{"compound": "NbCuZn", "space_group": "P-6m2", "system": "on the lattice of NbIrZn", "method": "GGA-PBEsol", "remark": "without LO-TO splitting", "maximum zone-center phonon frequency (no LO-TO splitting) [1/cm]": 228}
{"compound": "LuCuO2", "space_group": "#194", "method": "SevenNet-l3i5 (machine-learned potential)", "average volume per atom [Å³/atom]": 14.5}
{"compound": "TlIn3P2Bi2", "space_group": "C2", "method": "MACE-MPA-0 (machine-learned potential)", "Hill-averaged shear modulus GH [GPa]": 13.96, "Hill-averaged Young's modulus [GPa]": 37.60, "maximum zone-centre vibrational frequency of the computational cell [1/cm]": 281.1, "ΔH_mix relative to In2PBi (I-42d) and Tl2PBi (I-42d) [meV/atom]": -8.182, "ν (Hill average)": 0.347, "polycrystalline P-wave velocity [km s⁻¹]": 3.026}
{"compound": "ZnAl2SnAs4", "space_group": "#121", "method": "vdW-DF3-opt1", "electron effective mass m* [m_0]": 0.07}